Calculated properties

Al3GaMg2O8 in P1, No. 1, neutral Mg vacancy (VMg) (site 2 of 2), supercell size: 28 atoms by GGA-PBEsol (remark: doubtful: it relaxed to a cell whose proportions differ from the given one's by over 8%) → calculated widest gap near the Fermi level 3.134 eV, calculated gap between filled and empty levels 0.000 eV
InGaAlAs3 in P3m1, (11-20) surface, 8.1 Å film by HSE06@PBE → electron affinity 3.77 eV